Within PET-OMat-S (machine-learned potential), tetragonal Ta$_3$V$_2$ (space group I4/mmm) is found to have a shear modulus (Hill average) of 26.72 GPa, a Young's modulus (Hill average) of 76.28 GPa, an elastic constant C11 of 223.8 GPa, an elastic constant C12 of 149.1 GPa, an elastic constant C13 of 149.2 GPa and an elastic constant C33 of 228.0 GPa.
In3Al2As3Sb2 (space group R3m) was studied in PBEsol, where its shear modulus (Hill average) equals 25.92 GPa, its Young's modulus (Hill average) equals 67.03 GPa, its elastic constant C11 equals 92.09 GPa, its elastic constant C12 equals 37.49 GPa, its elastic constant C13 equals 30.89 GPa and its elastic constant C33 equals 103.2 GPa.
monoclinic MgTa$_2$O$_6$ (space group C2/m) was studied in PBEsol, where its shear modulus (Hill average) equals 48.12 GPa, its Young's modulus (Hill average) equals 127.0 GPa, its Poisson's ratio (Hill average) equals 0.319, its longitudinal speed of sound in a polycrystal equals 5.013 km/s and its transverse speed of sound in a polycrystal equals 2.583 km/s.
Within MACE-MPA-0 (machine-learned potential), tetragonal Ba$_3$SrNi$_4$Si$_4$ (space group I4mm) is found to have a shear modulus (Hill average) of 12.44 GPa, a Young's modulus (Hill average) of 32.38 GPa, a highest zone-centre vibration of the computed cell of 296.2 cm⁻¹, an energy of mixing from BaNiSi and SrNiSi in the P4/nmm structure of 8.729 meV/atom, a Poisson's ratio (Hill average) of 0.301 and a longitudinal speed of sound in a polycrystal of 3.158 km/s.
Within PET-OMat-S (machine-learned potential), trigonal ScPd$_2$CuGa$_2$ (space group P$\bar{3}$m1) is found to have a shear modulus (Hill average) of 22.50 GPa, a Young's modulus (Hill average) of 63.27 GPa, an elastic constant C11 of 197.9 GPa, an elastic constant C12 of 115.4 GPa, an elastic constant C13 of 76.30 GPa and an elastic constant C33 of 125.4 GPa.
Within PBEsol, tetragonal CuHg$_2$BSe$_4$ (space group I$\bar{4}$) is found to have a shear modulus (Hill average) of 24.26 GPa, a Young's modulus (Hill average) of 65.18 GPa, an elastic constant C11 of 94.07 GPa, an elastic constant C12 of 60.04 GPa, an elastic constant C13 of 59.12 GPa and an elastic constant C33 of 81.45 GPa.
trigonal Au$_2$ZnGa$_2$ (space group P$\bar{3}$m1) was studied in MACE-MPA-0 (machine-learned potential), where its shear modulus (Hill average) equals 11.75 GPa, its Young's modulus (Hill average) equals 33.34 GPa, its elastic constant C11 equals 99.65 GPa, its elastic constant C12 equals 71.58 GPa, its elastic constant C13 equals 56.70 GPa and its elastic constant C33 equals 69.88 GPa.
orthorhombic In$_3$P$_2$As (space group Pmm2) was studied in GFN1-xTB (tight binding), where its shear modulus (Hill average) equals 19.17 GPa, its Young's modulus (Hill average) equals 52.18 GPa, its Poisson's ratio (Hill average) equals 0.361, its Vickers hardness (empirical estimate) equals 2.895 GPa, its longitudinal speed of sound in a polycrystal equals 4.227 km/s and its transverse speed of sound in a polycrystal equals 1.972 km/s.
Within MACE-MPA-0 (machine-learned potential), rhombohedral BaMg$_2$Pt (space group R3m) is found to have a shear modulus (Hill average) of 16.34 GPa, a Young's modulus (Hill average) of 42.75 GPa, an elastic constant C11 of 68.82 GPa, an elastic constant C12 of 38.51 GPa, an elastic constant C13 of 20.07 GPa and an elastic constant C33 of 50.26 GPa.
Within MACE-MPA-0 (machine-learned potential), trigonal Sc$_2$AuGa$_3$ (space group P3m1) is found to have a shear modulus (Hill average) of 47.38 GPa, a Young's modulus (Hill average) of 119.0 GPa, an elastic constant C11 of 154.5 GPa, an elastic constant C12 of 64.79 GPa, an elastic constant C13 of 49.38 GPa and an elastic constant C33 of 109.0 GPa.
Within MACE-MPA-0 (machine-learned potential), monoclinic Au$_4$AgIn (space group C2/m) is found to have a shear modulus (Hill average) of 16.66 GPa, a Young's modulus (Hill average) of 47.47 GPa, a Poisson's ratio (Hill average) of 0.425, a longitudinal speed of sound in a polycrystal of 2.919 km/s, a transverse speed of sound in a polycrystal of 1.054 km/s and an elastic Debye temperature of 134.4 K.
NaAlZrO4 (space group I-4) was studied in MACE-MPA-0 (machine-learned potential), where its shear modulus (Hill average) equals 21.57 GPa, its Young's modulus (Hill average) equals 54.88 GPa, its elastic constant C11 equals 64.39 GPa, its elastic constant C12 equals 24.06 GPa, its elastic constant C13 equals 30.59 GPa and its elastic constant C33 equals 62.60 GPa.